ordered CaZnSi0.5Ge0.5 (P-6m2, no. 187), neutral V(Ca) center, 24-site supercell
functional: r2SCAN
electronic density of states near the Fermi level (within about 0.4 eV): 0.389 states/eV per atom